DFT results

crystal  space group  case  experiment  theory  remark  result
CuRhSnS₄  P4₁22  -  -  r²SCAN  -  heat of formation -0.6 eV atom⁻¹
ScAlGe  Cmcm  -  -  phonons alone in r2SCAN, at 300 K  -  r2SCAN electron mean free path at 300 K, including any spin-orbit correction 11.1 nm; ρph(300 K) from r2SCAN with any SOC correction 20.63 μΩ-cm
Ho3ScO6  R-3  (11-23) surface  -  r2SCAN+rVV10  -  specific surface energy 1.7 J m⁻²
CaSc2S4  Pnma  -  -  r²SCAN  -  B0 77 GPa
α-iodic acid  -  -  formation enthalpy -230.1 kJ/mol, or -0.477 eV/atom (single crystal, 298 K)  r2SCAN+D4  -  heat of formation -0.5 eV atom⁻¹
ZnScGaO₄  P2/m  -  -  DD-r2SCANH with spin-orbit coupling  -  DD-r²SCANH Eg(min. direct) − Eg(fundamental) 0.08 eV
YRu2Si2  I4/mmm  -  -  r²SCAN  -  B0 160 GPa
LaBiO₂I₂  P4mm  -  -  r2SCAN, of the electrons alone, at long wavelengths  -  birefringence 0.372; index of refraction (n) 2.345
Ba₇Al₄Ge₉  Fmm2  -  -  r2SCAN, with independent particles  -  film k at 365 nm 2.38; index of refraction of the film at 365 nm 2.64
TlIn₅S₆  P2₁/m  -  -  Boltzmann equation in r2SCAN  -  average phonon linewidth-to-frequency ratio at 300 K from the Boltzmann transport equation with r2SCAN 10.60 %
Ag₄SiO₄ (silver orthosilicate)  P4₂/n  -  -  phonons at Γ and the response to a field (r2SCAN)  -  εs (AMSET input) 8.9; effective polar phonon energy 29 meV
ScAg₅  C2/m  -  -  r²SCAN  -  computed bandgap energy 0.0 eV
Sr3Ga3TaSi2O14  P321  (21-31) surface  -  r²SCAN  -  specific surface energy 1.3 J m⁻²
Fe₁₁Co₅(1 0 1) slab  P4/mmm  -  -  r²SCAN  -  specific surface energy 2.7 J m⁻²
Hf₃ZnN  Cmcm  -  -  GGA-PBEsol  -  ρ(300 K) 50 μΩ-cm
Ti₃Se₄  C2/m  -  -  r²SCAN  -  heat of formation -1.4 eV atom⁻¹
NiTeO4  P2/c  temperature: 300  -  r²SCAN  without scattering by spins  LTC in the direction of easiest heat flow at 300 K from the phonon Boltzmann equation at the r2SCAN level 17.92 W/(m·K); direction-averaged phonon thermal conductivity of the isotopically pure crystal at 300 K from the Boltzmann transport equation with r2SCAN 14.58 W/(m·K); lattice thermal conductivity along the a axis at 300 K from the Boltzmann transport equation with r2SCAN 12.94 W/(m·K); κ_lat,b (300 K, BTE, r2SCAN) 12.80 W/(m·K); c-axis lattice thermal conductivity at 300 K from the Boltzmann transport equation with r2SCAN 16.88 W/(m·K)
MoAl₁₂  Im3̄  -  -  r²SCAN  -  modulus of rigidity 65 GPa; modulus of elasticity 158 GPa
Nb₂CAs MAX phase  -  -  band gap 0 eV (MAX phase, a metal, no gap)  r²SCAN  -  computed bandgap energy 0.0 eV
Bi₂SiO₅ (bismuth metasilicate)  Cmc2₁  -  -  a photodiode's simulation (drift-diffusion, with HSE06's gap and AMSET on r2SCAN's bands)  -  efficiency-bandwidth product 0.00 GHz; QE at 580 nm 0.00 %
Cd₄ZnS₅  R3m  -  -  Boltzmann transport with scattering in proportion to the density of states (r2SCAN's bands fitted to HSE06's, with spin-orbit coupling)  -  S (p-type, 10²¹ cm⁻³, 600 K, 1/τ ∝ DOS) 68 uV/K
La2Te  R-3m  -  -  GGA-PBEsol  -  mean atomic volume 37 Å³/atom
Er2Cu2Pb  Cmmm  -  -  r²SCAN  -  median-to-maximum ratio of the plasma frequencies along the three principal axes 0.56; integrated solar absorptance A_sol of an optically flat surface 40 %; T_vis (daylight, 200 nm thick film) 0.00 %; plasmonic FOM (−Re ε/Im ε) at 555 nm 0.00; optical reflectivity at a wavelength of 555 nm 46 %; reflectance contrast between polarisations at 555 nm 6 points
kesterite-type Ag₂ZnGeS₄  -  -  -  strained cells' stresses (r2SCAN+rVV10)  -  longitudinal modulus CL as entered in AMSET 90 GPa
Ca₂ZnN₂  I4/mmm  -  -  r²SCAN  -  lattice thermal conductivity along the a axis at 300 K from the Boltzmann transport equation with r2SCAN 10.64 W/(m·K); κ_lat,b (300 K, BTE, r2SCAN) 10.64 W/(m·K); c-axis lattice thermal conductivity at 300 K from the Boltzmann transport equation with r2SCAN 14.91 W/(m·K); thermal-conductivity-weighted median phonon mean free path at 300 K from r2SCAN BTE calculations 28.7 nm; direction-averaged phonon thermal conductivity of the isotopically pure crystal at 300 K from the Boltzmann transport equation with r2SCAN 12.92 W/(m·K); four-phonon contribution to the total scattering rate of heat-carrying phonons at 300 K (BTE, r2SCAN) 6.1 %
Ag2ZnIn2S5  C2221  -  -  r²SCAN  -  magnetization M 0.0 Bohr magnetons per atom
HfTiC₂  R3̄m  -  -  r²SCAN  -  charge-current spin polarization Pj (majority spin positive) 0.00 %; lowest intraband plasma frequency over all polarization directions 3.74 eV; ħω_p (largest principal component) 3.89 eV; resistivity scaling figure of merit ρ0 × λ 25.1 10⁻¹⁶ Ω m²; best-axis ρλ product 23.4 10⁻¹⁶ Ω m²; highest ρλ among the transport axes 26.0 10⁻¹⁶ Ω m²
YMoO3  Pnma  -  -  r2SCAN+U  -  crystallographic density Dx 6.25 g cm⁻³; ΔE vs. competing phases -22 meV per atom
BiGaSe₃  P2₁/m  -  -  r2SCAN+rVV10  -  modulus of rigidity 8 GPa; modulus of elasticity 22 GPa
ScHfSb  I4/mmm  -  -  r²SCAN  -  heat of formation -0.7 eV atom⁻¹
MgAl2S4  R-3m  -  -  HSE06+D3  -  magnetization M 0.0 Bohr magnetons per atom
Ag₃Hg  P6₃/mmc  -  -  r²SCAN  -  ρ(300 K) 5 μΩ-cm